Simulation summary

At the DFT-PBE level, Zr3NbC4 in Pm-3m (remark: doubtful: it includes the strain energy of another functional's geometry) shows an energy of mixing ΔE_mix (reference states: ZrC and NbC, both in space group Fm-3m) of -1.108 meV per atom.